DFT results

Formula  Case  Theory  Remark  Energy change on moving the solute from its most stable bulk Rh site to the most stable segregation site (negative if bound) [eV]
Mo at the Σ9 (114)[1-10] symmetric tilt grain boundary in fcc Rh  solute concentration per unit boundary area: 0.82 nm⁻²  DFT-PBEsol  the same calculation in r2SCAN missed its lab check  -0.21